DFT results

According to GGA-PBEsol, Pca2_1 Hf₀.₅Zr₀.₅O₂:Si with 3.12% Si on the cation sublattice and 1.56% uncompensated O vacancies on the O sublattice (fully relaxed at zero stress, one Zr₁₆Hf₁₅SiO₆₃ special quasirandom structure, uniform switching path that exchanges the polar and spacer layers) (remark: not checked against measurements) has an energy barrier for polarization reversal of 99.9 meV per formula unit, a relative energy of the reversed state (initial state = 0, dopants not redistributed) of 7.7 meV per formula unit and a Ps along c (ΔP/2) of 51.2 μC/cm2.
At the r2SCAN+rVV10 level, w-GaN:Y with Y at 16.7% of cation sites (ε = +2% (biaxial), (0001) film, Ga₄₀Y₈N₄₈ SQS supercell, collective wurtzite-to-wurtzite inversion via the layered-hexagonal geometry) (remark: not checked against measurements) shows an energy barrier for polarization reversal of 361.0 meV per formula unit and a relative energy of the reversed state (initial state = 0, dopants not redistributed) of 1.0 meV per formula unit.
At the HSE06 on r2SCAN+rVV10 geometries level, Pca2_1 ZrO₂:Si with 3.12% Si on the cation sublattice and 1.56% uncompensated O vacancies on the O sublattice (zero pressure, single Zr₃₁SiO₆₃ SQS realization, uniform (no nucleation or domain walls) switching through the tetragonal phase) (remark: not checked against measurements) shows an energy barrier for polarization reversal of 19.2 meV per formula unit.
At the DFT-LDA level, wurtzite AlN with Mg on 12.5% of the cation sites and Ti on 12.5% of the cation sites (stress-free, one quasi-random Al36Mg6Ti6N48 cell, lowest unconstrained path found for polarization reversal in 48 formula units) (remark: not checked against measurements) shows an energy barrier for polarization reversal of 69.8 meV per formula unit.
At the r²SCAN level, polar orthorhombic Hf₀.₅Zr₀.₅O₂ (space group 29) with cation-site Fe at 18.8% and compensating O vacancies on 4.69% of the O sublattice (fully relaxed at zero stress, one Hf₁₃Zr₁₃Fe₆O₆₁ special quasirandom structure, uniform switching path that exchanges the polar and spacer layers) (remark: not checked against measurements; an electronic state is unsure) shows an energy barrier for polarization reversal of 53.3 meV per formula unit, a relative energy of the reversed state (initial state = 0, dopants not redistributed) of 37.3 meV per formula unit and a Ps along c (ΔP/2) of 39.2 μC/cm2.
According to HSE06 on r2SCAN+rVV10 geometries, polar orthorhombic (Pca21) Hf0.5Zr0.5O2 with S on 3.12% of the anion sites (fully relaxed at zero stress, one Hf₁₆Zr₁₆O₆₂S₂ special quasirandom structure, uniform switching path that exchanges the polar and spacer layers) (remark: not checked against measurements) has an energy barrier for polarization reversal of 63.3 meV per formula unit.
At the DFT-LDA level, w-Al₀.₇₅Sc₀.₂₅N:In with In at 2.08% of cation sites (stress-free, single Al₃₅Sc₁₂InN₄₈ special quasirandom structure, collective polarization reversal through the hexagonal-BN-like intermediate) (remark: not checked against measurements) shows an energy barrier for polarization reversal of 90.6 meV per formula unit, a relative energy of the reversed state (initial state = 0, dopants not redistributed) of 6.6 meV per formula unit and a Ps along c (ΔP/2) of 117.7 μC/cm2.
According to GGA-PBEsol, polar orthorhombic ZrO₂ (space group 29) with cation-site Sr at 3.12% and compensating O vacancies on 1.56% of the O sublattice (fully relaxed at zero stress, one Zr₃₁SrO₆₃ special quasirandom structure, uniform switching path that exchanges the polar and spacer layers) (remark: not checked against measurements) has an energy barrier for polarization reversal of 42.5 meV per formula unit, a relative energy of the reversed state (initial state = 0, dopants not redistributed) of 20.6 meV per formula unit and a Ps along c (ΔP/2) of 49.2 μC/cm2.
According to GGA-PBEsol, wurtzite GaN co-doped with Zn (12.5% of cation sites) and Ti (12.5% of cation sites) (zero stress, one Ga₃₆Zn₆Ti₆N₄₈ SQS supercell, best unconstrained minimum-energy path found for switching 48 f.u.) (remark: not checked against measurements) has an energy barrier for polarization reversal of 91.1 meV per formula unit.
According to DFT-LDA, polar orthorhombic (Pca21) HfO2 ((111) film at +2% biaxial strain, uniform polarization reversal with oxygen crossing the cation planes, through Pbcm) (remark: not checked against measurements) has an energy barrier for polarization reversal of 185.2 meV per formula unit and a Ps along c (ΔP/2) of 70.2 μC/cm2.
According to HSE06 on r2SCAN+rVV10 geometries, w-GaN:Sc with Sc at 41.7% of cation sites ((0001) film, -2% biaxial strain, one Ga₂₈Sc₂₀N₄₈ SQS, lowest-barrier unconstrained switching path found, 48 f.u.) (remark: not checked against measurements) has an energy barrier for polarization reversal of 67.7 meV per formula unit.
At the GGA-PBEsol level, orthorhombic Pca21 ZrO₂ in which Ge occupies 12.5% of the cation sites as a cluster of neighbouring dopants (unstressed, Zr₂₈Ge₄O₆₄ simulation cell, uniform polarization switching through a tetragonal intermediate structure) (remark: not checked against measurements) shows an energy barrier for polarization reversal of 27.8 meV per formula unit, a relative energy of the reversed state (initial state = 0, dopants not redistributed) of -0.1 meV per formula unit and a Ps along c (ΔP/2) of 38.2 μC/cm2.
According to r2SCAN+rVV10, ZrO₂:Sr (Pca2₁, Sr on 6.25% of cation sites, 3.12% of O sites vacant for charge balance), dopants filling adjacent (010) cation planes in turn (Zr₃₀Sr₂O₆₂ cell at zero stress, most favorable ferroelectric switching path found without constraints in 32 formula units) (remark: not checked against measurements) has an energy barrier for polarization reversal of 48.5 meV per formula unit.
According to r2SCAN+rVV10, wurtzite GaN co-doped with Mg (16.7% of cation sites) and Ti (16.7% of cation sites) (zero stress, one Ga₃₂Mg₈Ti₈N₄₈ SQS supercell, best unconstrained minimum-energy path found for switching 48 f.u.) (remark: not checked against measurements) has an energy barrier for polarization reversal of 93.5 meV per formula unit.
According to GGA-PBEsol, wurtzite AlN co-doped with Ca (8.33% of cation sites) and Si (8.33% of cation sites) (ε = 0% (biaxial), (0001) film, Al₄₀Ca₄Si₄N₄₈ SQS supercell, collective wurtzite-to-wurtzite inversion via the layered-hexagonal geometry) (remark: not checked against measurements) has an energy barrier for polarization reversal of 419.3 meV per formula unit, a relative energy of the reversed state (initial state = 0, dopants not redistributed) of 1.9 meV per formula unit and a Ps along c (ΔP/2) of 131.7 μC/cm2.
At the DFT-LDA level, Gd–Ce co-doped polar o-phase Hf₀.₅Zr₀.₅O₂ (Pca2_1) with Gd on 6.25% and Ce on 3.12% of cation sites, compensated by vacancies on 1.56% of O sites (fully relaxed at zero stress, one Zr₁₅Hf₁₄Gd₂CeO₆₃ special quasirandom structure, uniform switching path that exchanges the polar and spacer layers) (remark: not checked against measurements) shows an energy barrier for polarization reversal of 39.7 meV per formula unit, a relative energy of the reversed state (initial state = 0, dopants not redistributed) of 24.5 meV per formula unit and a Ps along c (ΔP/2) of 48.0 μC/cm2.
At the DFT-LDA level, polar orthorhombic (Pca21) HfO2 with Si on 6.25% of the cation sites ((001) film at 0% biaxial strain, one quasi-random Hf30Si2O64 cell, uniform polarization reversal with oxygen crossing the cation planes, through Pbcm) (remark: not checked against measurements) shows an energy barrier for polarization reversal of 186.7 meV per formula unit, a relative energy of the reversed state (initial state = 0, dopants not redistributed) of 0.4 meV per formula unit and a Ps along c (ΔP/2) of 79.4 μC/cm2.
According to HSE06 on r2SCAN+rVV10 geometries, wurtzite GaN with Mg on 33.3% of the cation sites and Nb on 16.7% of the cation sites (stress-free, one quasi-random Ga24Mg16Nb8N48 cell, lowest unconstrained path found for polarization reversal in 48 formula units) (remark: not checked against measurements) has an energy barrier for polarization reversal of 51.1 meV per formula unit.
At the DFT-LDA level, Al–Ce co-doped polar o-phase HfO₂ (Pca2_1) with Al on 12.5% and Ce on 6.25% of cation sites, compensated by vacancies on 3.12% of O sites (zero stress, one Hf₂₆Al₄Ce₂O₆₂ SQS supercell, best unconstrained minimum-energy path found for switching 32 f.u.) (remark: not checked against measurements; the path passes a structure below both polar states) shows an energy barrier for polarization reversal of 13.7 meV per formula unit.
At the DFT-LDA level, wurtzite Al0.83Sc0.17N with Gd on 2.08% of the cation sites (stress-free, one quasi-random Al39Sc8GdN48 cell, lowest unconstrained path found for polarization reversal in 48 formula units) (remark: not checked against measurements) shows an energy barrier for polarization reversal of 76.2 meV per formula unit.
According to GGA-PBEsol, polar orthorhombic Hf₀.₅Zr₀.₅O₂ (space group 29) with cation-site Sc at 6.25% and compensating O vacancies on 1.56% of the O sublattice (ε = +1% (biaxial), (111) film, Hf₁₅Zr₁₅Sc₂O₆₃ SQS supercell, uniform P reversal along the tetragonal-mediated path) (remark: not checked against measurements) has an energy barrier for polarization reversal of 43.4 meV per formula unit, a relative energy of the reversed state (initial state = 0, dopants not redistributed) of 6.2 meV per formula unit and a Ps along c (ΔP/2) of 48.5 μC/cm2.
According to DFT-LDA, wurtzite AlN co-doped with Mg (25% of cation sites) and Mo (8.33% of cation sites) (zero stress, one Al₃₂Mg₁₂Mo₄N₄₈ SQS supercell, best unconstrained minimum-energy path found for switching 48 f.u.) (remark: not checked against measurements; may be too low) has an energy barrier for polarization reversal of 79.5 meV per formula unit.
According to DFT-LDA, w-Al₀.₇₅Sc₀.₂₅N:La with La at 8.33% of cation sites (ε = 0% (biaxial), (0001) film, Al₃₂Sc₁₂La₄N₄₈ SQS supercell, collective wurtzite-to-wurtzite inversion via the layered-hexagonal geometry) (remark: not checked against measurements) has an energy barrier for polarization reversal of 302.4 meV per formula unit, a relative energy of the reversed state (initial state = 0, dopants not redistributed) of 22.8 meV per formula unit and a Ps along c (ΔP/2) of 110.1 μC/cm2.
At the DFT-LDA level, wurtzite GaN with Lu on 50% of the cation sites (stress-free, one quasi-random Ga24Lu24N48 cell, uniform polarization reversal through the layered hexagonal structure) (remark: not checked against measurements) shows an energy barrier for polarization reversal of 115.4 meV per formula unit, a relative energy of the reversed state (initial state = 0, dopants not redistributed) of 3.6 meV per formula unit and a Ps along c (ΔP/2) of 97.1 μC/cm2.
According to GGA-PBEsol, w-GaN:Y with Y at 8.33% of cation sites ((0001) film, -1% biaxial strain, one Ga₄₄Y₄N₄₈ SQS, lowest-barrier unconstrained switching path found, 48 f.u.) (remark: not checked against measurements) has an energy barrier for polarization reversal of 98.3 meV per formula unit.
According to r²SCAN, polar orthorhombic ZrO₂ (space group 29) with cation-site Sr at 3.12% and compensating O vacancies on 1.56% of the O sublattice (biaxially strained (-2%) (001) film, single Zr₃₁SrO₆₃ SQS, coherent polarization reversal by exchange of the polar and nonpolar spacer layers) (remark: not checked against measurements) has an energy barrier for polarization reversal of 50.8 meV per formula unit, a relative energy of the reversed state (initial state = 0, dopants not redistributed) of 26.7 meV per formula unit and a Ps along c (ΔP/2) of 53.6 μC/cm2.
At the DFT-LDA level, polar orthorhombic (Pca21) Hf0.5Zr0.5O2 with Al on 6.25% of the cation sites, Ce on 3.12% of the cation sites and compensating vacancies on 1.56% of the O sites (stress-free, one quasi-random Zr15Hf14Al2CeO63 cell, uniform polarization reversal through the tetragonal structure) (remark: not checked against measurements; the tetragonal structure is distorted) shows an energy barrier for polarization reversal of 39.8 meV per formula unit, a relative energy of the reversed state (initial state = 0, dopants not redistributed) of 17.9 meV per formula unit and a Ps along c (ΔP/2) of 48.7 μC/cm2.
At the r²SCAN level, polar orthorhombic Hf₀.₅Zr₀.₅O₂ (space group 29) with cation-site La at 6.25% and compensating O vacancies on 1.56% of the O sublattice ((111) film, 0% biaxial strain, one Hf₁₅Zr₁₅La₂O₆₃ SQS, lowest-barrier unconstrained switching path found, 32 f.u.) (remark: not checked against measurements) shows an energy barrier for polarization reversal of 46.6 meV per formula unit.
According to r2SCAN+rVV10, silicon-doped wurtzite Al₀.₇₅Sc₀.₂₅N (12.5% of the cation sites) with 4.17% compensating cation vacancies (stress-free, single Al₂₈Sc₁₂Si₆N₄₈ special quasirandom structure, collective polarization reversal through the hexagonal-BN-like intermediate) (remark: not checked against measurements) has an energy barrier for polarization reversal of 180.9 meV per formula unit, a relative energy of the reversed state (initial state = 0, dopants not redistributed) of 24.2 meV per formula unit and a Ps along c (ΔP/2) of 114.8 μC/cm2.
At the DFT-LDA level, Ce-substituted Pca2₁ Hf₀.₅Zr₀.₅O₂, 6.25% of cation sites (ε = +2% (biaxial), (111) film, Hf₁₅Zr₁₅Ce₂O₆₄ SQS supercell, uniform P reversal along the tetragonal-mediated path) (remark: not checked against measurements; the tetragonal structure is distorted) shows an energy barrier for polarization reversal of 33.6 meV per formula unit, a relative energy of the reversed state (initial state = 0, dopants not redistributed) of -4.8 meV per formula unit and a Ps along c (ΔP/2) of 48.6 μC/cm2.
At the GGA-PBEsol level, w-Al₀.₇₅Sc₀.₂₅N:Y with Y at 16.7% of cation sites ((0001) film, -1% biaxial strain, one Al₂₈Sc₁₂Y₈N₄₈ SQS, lowest-barrier unconstrained switching path found, 48 f.u.) (remark: not checked against measurements) shows an energy barrier for polarization reversal of 52.9 meV per formula unit.
According to r²SCAN, polar orthorhombic ZrO₂ (space group 29) with cation-site Ca at 6.25% and compensating O vacancies on 3.12% of the O sublattice (fully relaxed, one Zr₃₀Ca₂O₆₂ SQS, uniform shift-across (SA) switching path through Pbcm, O passing through the cation planes) (remark: not checked against measurements; the polar phase is strongly distorted) has an energy barrier for polarization reversal of 160.8 meV per formula unit, a relative energy of the reversed state (initial state = 0, dopants not redistributed) of 8.0 meV per formula unit and a Ps along c (ΔP/2) of 76.8 μC/cm2.